{"compound": "VTa15Zn32O72", "space_group": "P3, no. 143", "method": "DFT (r2SCAN)", "calculated density [g/cm3]": 7.64, "energy relative to competing phases [meV/atom]": 33, "crystal binding energy relative to isolated atoms [eV atom⁻¹]": 5.41}
{"compound": "Zr8C5", "space_group": "R-3m, no. 166", "method": "DFT (r2SCAN)", "shear modulus [GPa]": 101, "Young modulus [GPa]": 249}
{"compound": "Cd2V2O7", "space_group": "C2/m", "method": "an optimally tuned hybrid with spin-orbit coupling", "computed band gap E_g [eV]": 4.4}
{"compound": "Sr3Y(BO3)3", "space_group": "R-3", "system": "interstitial H", "method": "DFT (r2SCAN)", "H binding energy (one added atom) [eV]": -2.69, "change in cell volume induced by one extra hydrogen atom [Å³]": 6.1, "change in the cell's net magnetic moment due to a single hydrogen interstitial [μ_B]": 1}
{"compound": "sulvanite-type copper vanadium telluride", "system": "(211) slab", "method": "r²SCAN+rVV10", "remark": "may be polar", "specific surface energy [J m⁻²]": 0.7}
{"compound": "TmTi2Pd9", "space_group": "P4/mmm", "method": "DFT (r2SCAN)", "remark": "4f moments left out", "net spin moment [μB/atom]": 0.0}
{"compound": "CoB (cobalt monoboride)", "space_group": "Pnma, no. 62", "method": "DFT (r2SCAN)", "equilibrium crystal shape (ECS) elongation": 1.14, "flatness of the Wulff construction": 1.1, "Wulff area fraction of the main facet family [%]": 31, "Wulff-shape surface energy Σγ_hkl A_hkl/ΣA_hkl [J m⁻²]": 2.805, "formation energy of a 5-nanometer particle [eV atom⁻¹]": -0.116, "equilibrium morphology sphericity": 0.93}
{"compound": "K6OTe2", "space_group": "P-3m1, no. 164", "method": "r²SCAN+rVV10", "equilibrium crystal shape (ECS) elongation": 1, "flatness of the Wulff construction": 1.39, "Wulff area fraction of the main facet family [%]": 29, "Wulff-shape surface energy Σγ_hkl A_hkl/ΣA_hkl [J m⁻²]": 0.35, "formation energy of a 5-nanometer particle [eV atom⁻¹]": -1.152, "equilibrium morphology sphericity": 0.943}
{"compound": "Sr3Ge2O7", "space_group": "P2_1/c, no. 14", "method": "r²SCAN+rVV10", "atomic volume [Å³/atom]": 16}
{"compound": "PtLi", "space_group": "P-6m2, no. 187", "system": "neutral V(Li), Li-rich regime", "method": "DFT (r2SCAN)", "E_form [eV]": 1.1}
{"compound": "inverse spinel magnesium ferrite", "space_group": "Imma, no. 74", "system": "(110) slab", "method": "r²SCAN+U+rVV10", "remark": "may be polar", "specific surface energy [J m⁻²]": 1.8}
{"compound": "ordered BeTe0.75Se0.25", "space_group": "P-4m2", "system": "Ag-on-Be substitution", "method": "the study of a defect (r²SCAN, against HSE06's band edges)", "formation energy of the defect with the Fermi level at mid-gap, under growth conditions that favour it [eV]": 0.41}
{"compound": "Bi14O24S", "space_group": "Cm, no. 8", "system": "Be(Bi)", "method": "the study of a defect (r²SCAN, against HSE06's band edges)", "formation energy of the defect with the Fermi level at mid-gap, under growth conditions that favour it [eV]": 1.43}
{"compound": "Rh3Ca2Si5", "space_group": "C2/c, no. 15", "system": "(31-1) slab", "method": "DFT (r2SCAN)", "specific surface energy [J m⁻²]": 1.4}
{"compound": "MgB2O4 (magnesium metaborate)", "space_group": "P2_1/c, no. 14", "method": "DFT (r2SCAN)", "calculated density [g/cm3]": 3.29, "energy relative to competing phases [meV/atom]": 37, "crystal binding energy relative to isolated atoms [eV atom⁻¹]": 6.36}
{"compound": "Mo3TlSe3", "space_group": "P6_3/m, no. 176", "system": "(10-10) slab", "method": "DFT (r2SCAN)", "r²SCAN ΔE_ads(H) [eV]": 0.73, "r²SCAN ΔE_ads(N) [eV]": 1.58, "difference in adsorption energies (H minus N) at the r²SCAN level [eV]": -0.85}